Simulation summary

crystal	space group	system	method	E_form [eV]
SnP3	R-3m, #166	neutral Sn on the P site, supercell size: 32 atoms, chemical potential limit: P-rich	PET-MAD-S 1.6 (machine-learned potential)	0.54